Calculated properties

crystal	space group	theory	result
Au5 Sc4 Zn1	P4/mmm	DFT (r2SCAN)	mean Bader basin volume V<sub>Bader</sub> of Sc 10.8 Å^3; mean Bader basin volume V<sub>Bader</sub> of Au 26.0 Å^3; mean Bader basin volume V<sub>Bader</sub> of Zn 13.1 Å^3
Ca3Al3P	P21/m	DFT (r2SCAN)	mean Bader basin volume V<sub>Bader</sub> of Ca 15.6 Å^3; mean Bader basin volume V<sub>Bader</sub> of Al 27.7 Å^3; mean Bader basin volume V<sub>Bader</sub> of P 41.9 Å^3
Ca11GaSb9	Iba2	r2SCAN+rVV10	mean Bader basin volume V<sub>Bader</sub> of Ca 15.4 Å^3; mean Bader basin volume V<sub>Bader</sub> of Ga 21.2 Å^3; mean Bader basin volume V<sub>Bader</sub> of Sb 46.8 Å^3
K2SiTe3O12	R-3m	DFT (r2SCAN)	mean Bader basin volume V<sub>Bader</sub> of K 21.2 Å^3; mean Bader basin volume V<sub>Bader</sub> of Si 2.5 Å^3; mean Bader basin volume V<sub>Bader</sub> of Te 8.3 Å^3; mean Bader basin volume V<sub>Bader</sub> of O 14.0 Å^3
Ag1 F12 Rb6	R-3	DFT (r2SCAN)	mean Bader basin volume V<sub>Bader</sub> of Rb 26.0 Å^3; mean Bader basin volume V<sub>Bader</sub> of Ag 12.9 Å^3; mean Bader basin volume V<sub>Bader</sub> of F 17.1 Å^3
AuSb2P	Pmm2	DFT (r2SCAN)	mean Bader basin volume V<sub>Bader</sub> of Au 24.0 Å^3; mean Bader basin volume V<sub>Bader</sub> of Sb 22.8 Å^3; mean Bader basin volume V<sub>Bader</sub> of P 22.5 Å^3
C<sub>6</sub>H<sub>4</sub>N<sub>2</sub>O	P2<sub>1</sub>/c	r2SCAN+rVV10	mean Bader basin volume V<sub>Bader</sub> of C 10.1 Å^3; mean Bader basin volume V<sub>Bader</sub> of H 5.4 Å^3; mean Bader basin volume V<sub>Bader</sub> of O 17.1 Å^3; mean Bader basin volume V<sub>Bader</sub> of N 15.2 Å^3
Mn3 S8 Sc3	C2/m	DFT (r2SCAN)	mean Bader basin volume V<sub>Bader</sub> of Mn 13.0 Å^3; mean Bader basin volume V<sub>Bader</sub> of Sc 10.0 Å^3; mean Bader basin volume V<sub>Bader</sub> of S 27.7 Å^3
Ca4MnN4	P-1	DFT (r2SCAN)	mean Bader basin volume V<sub>Bader</sub> of Ca 13.1 Å^3; mean Bader basin volume V<sub>Bader</sub> of Mn 9.9 Å^3; mean Bader basin volume V<sub>Bader</sub> of N 18.0 Å^3
LiTlMg2Cl6	C2/c	r2SCAN+rVV10	mean Bader basin volume V<sub>Bader</sub> of Li 3.6 Å^3; mean Bader basin volume V<sub>Bader</sub> of Tl 30.8 Å^3; mean Bader basin volume V<sub>Bader</sub> of Mg 6.2 Å^3; mean Bader basin volume V<sub>Bader</sub> of Cl 36.9 Å^3
SiHTe	C2/m	r2SCAN+rVV10	mean Bader basin volume V<sub>Bader</sub> of Si 14.8 Å^3; mean Bader basin volume V<sub>Bader</sub> of H 13.5 Å^3; mean Bader basin volume V<sub>Bader</sub> of Te 48.5 Å^3
Cd1 F2 I2 Tl2	I4/mmm	r2SCAN+rVV10	mean Bader basin volume V<sub>Bader</sub> of Tl 27.6 Å^3; mean Bader basin volume V<sub>Bader</sub> of Cd 15.5 Å^3; mean Bader basin volume V<sub>Bader</sub> of I 42.7 Å^3; mean Bader basin volume V<sub>Bader</sub> of F 13.9 Å^3
V1 Zn6	Fm-3m	DFT (r2SCAN)	mean Bader basin volume V<sub>Bader</sub> of V 11.7 Å^3; mean Bader basin volume V<sub>Bader</sub> of Zn 16.2 Å^3
O7 S1 Te2	Pmn2<sub>1</sub>	r2SCAN+rVV10	mean Bader basin volume V<sub>Bader</sub> of Te 15.7 Å^3; mean Bader basin volume V<sub>Bader</sub> of S 3.5 Å^3; mean Bader basin volume V<sub>Bader</sub> of O 15.2 Å^3
Sb1 Sn2 Te1	I4<sub>1</sub>/amd	r2SCAN+rVV10	mean Bader basin volume V<sub>Bader</sub> of Sn 25.5 Å^3; mean Bader basin volume V<sub>Bader</sub> of Sb 32.7 Å^3; mean Bader basin volume V<sub>Bader</sub> of Te 35.4 Å^3
Ce3 Na5 O8	R-3m	r2SCAN+U	mean Bader basin volume V<sub>Bader</sub> of Na 8.7 Å^3; mean Bader basin volume V<sub>Bader</sub> of Ce 16.5 Å^3; mean Bader basin volume V<sub>Bader</sub> of O 17.4 Å^3
Ag3 Ga2 Sr1	C2/m	DFT (r2SCAN)	mean Bader basin volume V<sub>Bader</sub> of Sr 20.5 Å^3; mean Bader basin volume V<sub>Bader</sub> of Ag 21.6 Å^3; mean Bader basin volume V<sub>Bader</sub> of Ga 21.6 Å^3
Fe3 In16 Sc4	P4/mmm	DFT (r2SCAN)	mean Bader basin volume V<sub>Bader</sub> of Sc 13.8 Å^3; mean Bader basin volume V<sub>Bader</sub> of Fe 15.2 Å^3; mean Bader basin volume V<sub>Bader</sub> of In 25.2 Å^3
Ga3 Hf5 S1	P6<sub>3</sub>/mcm	DFT (r2SCAN)	mean Bader basin volume V<sub>Bader</sub> of Hf 15.8 Å^3; mean Bader basin volume V<sub>Bader</sub> of Ga 22.8 Å^3; mean Bader basin volume V<sub>Bader</sub> of S 18.2 Å^3
Cu2 La5 Zn5	C2/m	DFT (r2SCAN)	mean Bader basin volume V<sub>Bader</sub> of La 25.5 Å^3; mean Bader basin volume V<sub>Bader</sub> of Cu 20.5 Å^3; mean Bader basin volume V<sub>Bader</sub> of Zn 25.4 Å^3
Eu1 P1 Pd1	P6<sub>3</sub>/mmc	DFT (r2SCAN)	mean Bader basin volume V<sub>Bader</sub> of Eu 18.8 Å^3; mean Bader basin volume V<sub>Bader</sub> of Pd 21.0 Å^3; mean Bader basin volume V<sub>Bader</sub> of P 22.2 Å^3
Ba1 O6 Pt1 Ta1	P312	DFT (r2SCAN)	mean Bader basin volume V<sub>Bader</sub> of Ba 26.1 Å^3; mean Bader basin volume V<sub>Bader</sub> of Pt 12.1 Å^3; mean Bader basin volume V<sub>Bader</sub> of Ta 9.2 Å^3; mean Bader basin volume V<sub>Bader</sub> of O 15.5 Å^3
La2AgO	Cmcm	DFT (r2SCAN)	mean Bader basin volume V<sub>Bader</sub> of La 24.6 Å^3; mean Bader basin volume V<sub>Bader</sub> of Ag 28.2 Å^3; mean Bader basin volume V<sub>Bader</sub> of O 12.9 Å^3
Ge1 La2 Si2	C2/m	DFT (r2SCAN)	mean Bader basin volume V<sub>Bader</sub> of La 23.9 Å^3; mean Bader basin volume V<sub>Bader</sub> of Ge 24.0 Å^3; mean Bader basin volume V<sub>Bader</sub> of Si 24.6 Å^3